Calculated properties

Calculations on V_Ga near the interface of SiO2 on the polar faces of GaN (3.3 Å into the GaN from interface 1, the Ga face, (0001), of GaN against SiO2, at a site bonded to 4 N) with HSE06 (remark: one site in one model; the defect moves or rebonds away from this site) yield a net spin magnetic moment in charge state +3 of 0.00 Bohr magnetons and a shortest N-N distance across the vacancy in charge state +3 of 1.11 Å. With HSE06, we obtain for near-interface Hf_Al in an a-HfO2/a-Al2O3 stack (0.4 Å into the amorphous Al2O3 from interface 1, at a site bonded to 5 O) (remark: one site in one model) a net spin magnetic moment in charge state 0 of 1 Bohr magnetons, a d_min of the Hf atom (bond to O, q = 0) of 2.015 Å, an IAO atomic charge of Hf for the defect in charge state 0 of 1.33 e and a Hirshfeld spin moment of the Hf atom carrying the most spin, charge state 0 of 0.41 Bohr magnetons. With HSE06, we obtain for Si_Se defect in a free-standing GaSe monolayer (remark: such sites, shapes and spins missed their lab check) a net magnetic moment from spin at q = 0 of 0.0 Bohr magnetons, a nearest-neighbor distance of the Si atom (to Ga) in the 0 charge state of 2.40 Å, an atomic charge of Si by Bader partitioning, total charge 0 of 0.10 e, a net magnetic moment from spin at q = -1 of 1 Bohr magnetons, a nearest-neighbor distance of the Si atom (to Ga) in the -1 charge state of 2.36 Å and an atomic charge of Si by Bader partitioning, total charge -1 of -0.23 e. Calculations on oxygen vacancy with incorporated nitrogen near the interface between amorphous HfO2 and the amorphous In3GaZn2O8 beneath it (6.4 Å into the amorphous In3GaZn2O8 from interface 1) with HSE06 (remark: one site in one model; the defect moves or rebonds away from this site; its depth differs with its charge) yield a net spin magnetic moment in charge state +5 of 0.00 Bohr magnetons, a d_min of the N atom (bond to O, q = +5) of 1.210 Å and an IAO atomic charge of N for the defect in charge state +5 of 0.30 e. With HSE06, we obtain for a Ge vacancy near the interface of pseudomorphic Ge on Si(001) (5.1 Å into the Ge from interface 1, at a site bonded to 4 Ge) (remark: one site in one model) a net spin magnetic moment in charge state -1 of 1 Bohr magnetons, a shortest Ge-Ge distance across the vacancy in charge state -1 of 2.79 Å and a Hirshfeld spin moment of the Ge atom carrying the most spin, charge state -1 of 0.16 Bohr magnetons. Calculations on a near-interface V_O–H complex for SiO2 on Si0.75Ge0.25(110) pseudomorphically strained to Si (0.3 Å into the amorphous SiO2 from interface 1) with HSE06 (remark: one site in one model) yield a net spin magnetic moment in charge state -1 of 0.00 Bohr magnetons, a d_min of the H atom (bond to Si, q = -1) of 1.521 Å and an IAO atomic charge of H for the defect in charge state -1 of -0.14 e. Calculations on near-interface N_O in an a-HfO2/a-InGaZn4O7 stack (2.8 Å into the amorphous HfO2 from interface 2, at a site bonded to 3 Hf + 1 Zn) with HSE06 (remark: one site in one model) yield a net spin magnetic moment in charge state +2 of 1 Bohr magnetons, a d_min of the N atom (bond to O, q = +2) of 1.340 Å, an IAO atomic charge of N for the defect in charge state +2 of -0.33 e and a Hirshfeld spin moment of the N atom carrying the most spin, charge state +2 of 0.57 Bohr magnetons. With HSE06, we obtain for oxygen vacancy with incorporated nitrogen near the interface between amorphous ZrO2 and the amorphous Al2O3 beneath it (0.1 Å into the amorphous Al2O3 from interface 1) (remark: one site in one model; the passivant doesn't stay bonded at the defect; its depth differs with its charge) a net spin magnetic moment in charge state +5 of 0.00 Bohr magnetons, a d_min of the N atom (bond to O, q = +5) of 1.235 Å and an IAO atomic charge of N for the defect in charge state +5 of 0.39 e. Calculations on an O vacancy with 2 N in place of 2 O beside it near the interface of Al2O3 on Al0.25Ga0.75N(0001) (0.8 Å into the amorphous Al2O3 from interface 1, the Ga face, (0001), of Al0.25Ga0.75N against Al2O3) with HSE06 (remark: one site in one model) yield a net spin magnetic moment in charge state +4 of 0.00 Bohr magnetons. With HSE06, we obtain for an O vacancy with added 2 H near the interface of SiO2 on 4H-SiC(11-20) (0.6 Å into the amorphous SiO2 from interface 1) (remark: one site in one model; the passivant doesn't stay bonded at the defect; the defect moves or rebonds away from this site) a net spin magnetic moment in charge state +1 of 1 Bohr magnetons and a Hirshfeld spin moment of the Si atom carrying the most spin, charge state +1 of 0.44 Bohr magnetons. Calculations on H_i near the interfaces of the ZrO2/SiO2/Si(001) stack (1.6 Å into the amorphous ZrO2 from interface 3, the second interface of SiO2 with ZrO2, bonded to 1 O at charge +1, bonded to 2 Zr at charge -1) with HSE06 (remark: one site in one model; its depth differs with its charge) yield a net spin magnetic moment in charge state -1 of 0.00 Bohr magnetons, a d_min of the H atom (bond to Zr, q = -1) of 1.976 Å and an IAO atomic charge of H for the defect in charge state -1 of -0.28 e. With HSE06, we obtain for a V_N carrying 2 extra F atoms near the Si3N4 interface with the polar faces of GaN (1.4 Å into the amorphous Si3N4 from interface 2, the N face, (000-1), of GaN against Si3N4) (remark: one site in one model) a net spin magnetic moment in charge state +2 of 1 Bohr magnetons and a Hirshfeld spin moment of the N atom carrying the most spin, charge state +2 of 0.74 Bohr magnetons.